Relaxed structures from a DFT study of a free-standing 1.15 nm diameter [100] nanowire of Al3Zr (I4/mmm); D023 structure, 24 atoms per repeat

They can include metastable forms, forms that only their symmetry keeps from distorting, and reference structures, such as a clean host or a free molecule. Many lattices were held, and may come from another functional.

A wire (18 Al and 6 Zr atoms), relaxed in PBEsol:
24
Lattice="3.998 0 0 0 22.3 0 0 -11.15 19.3124" pbc="T F F"
Al 1.999 4.949 5.237
Al 0 2.974 5.324
Al 0 6.939 5.312
Al 1.999 2.901 7.234
Al 1.999 6.972 7.245
Zr 0 1.021 7.437
Zr 0 8.915 7.431
Zr 0 4.924 7.49
Al 1.999 0.851 9.403
Al 0 2.896 9.416
Al 1.999 4.896 9.412
Al 0 6.93 9.395
Al 1.999 8.947 9.372
Al 0 11.005 9.448
Al 1.999 10.886 11.275
Zr 0 0.981 11.366
Zr 0 4.914 11.396
Zr 0 8.818 11.436
Al 1.999 6.868 11.455
Al 1.999 2.862 11.56
Al 1.999 8.756 13.413
Al 0 2.868 13.528
Al 1.999 4.868 13.61
Al 0 6.858 13.552

A wire (18 Al and 6 Zr atoms, spin-polarized), relaxed in r2SCAN:
24
Lattice="3.998 0 0 0 22.3 0 0 -11.15 19.3124" pbc="T F F"
Al 1.999 4.948 5.234
Al 0 2.984 5.314
Al 0 6.923 5.302
Al 1.999 2.895 7.216
Al 1.999 6.972 7.23
Zr 0 1.004 7.422
Zr 0 8.927 7.418
Zr 0 4.923 7.492
Al 1.999 0.839 9.4
Al 0 2.884 9.418
Al 1.999 4.892 9.422
Al 0 6.935 9.399
Al 1.999 8.966 9.375
Al 0 11.026 9.443
Al 1.999 10.922 11.235
Zr 0 0.956 11.373
Zr 0 4.911 11.407
Zr 0 8.836 11.445
Al 1.999 6.875 11.476
Al 1.999 2.852 11.566
Al 1.999 8.739 13.447
Al 0 2.864 13.531
Al 1.999 4.857 13.617
Al 0 6.867 13.567
